First-principles data

## VBaF5 in #15
r2SCAN+U shifted to the HSE06 gap results
n(0): 1.46
electronic dielectric constant: 2.13
n at 589 nm: 1.47
long-wavelength Δn: 0.052
birefringence at 589 nm: 0.055
Abbe number: 71

## C12H32N2O9 in C2
r2SCAN+rVV10 shifted to the HSE06 gap results
n(0): 1.55
electronic dielectric constant: 2.39
n at 589 nm: 1.56
long-wavelength Δn: 0.038
birefringence at 589 nm: 0.041
Abbe number: 74

## Ruddlesden-Popper barium orthoplumbate in #139
r2SCAN shifted to the HSE06 gap results
n(0): 2.09
electronic dielectric constant: 4.36
n at 589 nm: 2.17
long-wavelength Δn: 0.084
birefringence at 589 nm: 0.102
direct-transition absorption onset at α = 1 × 10⁴ cm⁻¹: 3.13 eV

## ReH2Cl6 in #15
r2SCAN+rVV10 shifted to the HSE06 gap results
n(0): 1.90
electronic dielectric constant: 3.63
n at 589 nm: 1.98
long-wavelength Δn: 0.119
birefringence at 589 nm: 0.150
direct-transition absorption onset at α = 1 × 10⁴ cm⁻¹: 2.62 eV